[Zn(CH2N5)2(H2O)4] (solvent: water), octahedral, singlet, ligand bound by 2 ring N; ligand, in any protonation state: 5-aminotetrazolate by B3LYP-D4/C-PCM with no outer waters → shortest bond length from Zn to the ligand's ring N 2.074 Å, longest bond length from Zn to the ligand's ring N 2.079 Å, r_min(Zn–O_water) 2.183 angstrom, d_max(Zn–OH2) 2.217 angstrom